Simulation summary

[DFT (PBEsol)] YF3 (Pmmn): me* = 2.48 mₑ
[optB88-vdW] C20H17ClN2O4 (P1), at 2 GPa (remark: doubtful): me* = 5.36 mₑ
[DFT (PBEsol)] orthorhombic C2N2O (Cmce): me* = 1.06 mₑ
[HISS] monoclinic ordered Mg0.5Cd0.5Cl (C2/m) (remark: doubtful): me* = 0.15 mₑ
[GAM] orthorhombic Cs2AuBi (Cmcm), +1.5% biaxial strain in the (100) plane: me* = 0.19 mₑ
[LAK] monoclinic LiAlSiGeO6 (P2): me* = 0.51 mₑ
[r²SCAN+D3(BJ)] C8H6S2 (P21/c) (remark: doubtful): me* = 2.84 mₑ
[LMBJ] rhombohedral ordered Hf0.25Zr0.75O2 (R-3m): me* = 1.30 mₑ
[r²SCAN+rVV10] urea (CH4N2O) (P-421m): me* = 0.75 mₑ
[DFT (PBEsol)] monoclinic Ga2SeSTe (Cc), +4.5% shear strain between [010] and [001] (remark: doubtful): me* = 0.34 mₑ
[WC] LiSr2AuO4 (P4/mmm), +1% biaxial strain in the (001) plane: me* = 1.00 mₑ
[hybrid DFT (HSE06)] monoclinic LiCuIn2Se2S2 (C2): me* = 0.19 mₑ
[rSCAN] tetragonal BaLi2O2 (I41/amd): me* = 0.44 mₑ
[LMBJ] MgO (Pm-3m): me* = 0.37 mₑ
[r²SCAN+D3(BJ)] C6H2Cl2O4 (P21/c), +1% biaxial strain in the (001) plane: me* = 3.59 mₑ
[DFT (PBEsol)] rhombohedral KTlMnSnI6 (R3): me* = 0.65 mₑ
[AM05] Mg3La2LuN3O3 (C2/m): me* = 0.31 mₑ
[BEEF-vdW] orthorhombic BaSr3O3 (Imm2), +0.5% biaxial strain in the (001) plane: me* = 0.31 mₑ
[DFT (PBEsol)] tetragonal CuZnHgBS4 (I-4), on the lattice of CuZnHgBSe4 (remark: doubtful: the gap is so narrow that the bands may be inverted): me* = 0.07 mₑ
[SCAN] LiBaYICl5 (P1): me* = 1.96 mₑ
[DFT (PBEsol)] rhombohedral Lu2Se3 (R-3): me* = 0.57 mₑ
[rev-vdW-DF2] PbMgPF (P4/nmm): me* = 0.71 mₑ
[r²SCAN+D3(BJ)] Sc2S3 (Fddd), at 1.5 GPa (remark: doubtful): me* = 0.44 mₑ
[optB88-vdW] trigonal W2Mo2Se3Te5 (P3m1), -4.5% biaxial strain in the (0001) plane, other dimensions held: me* = 0.42 mₑ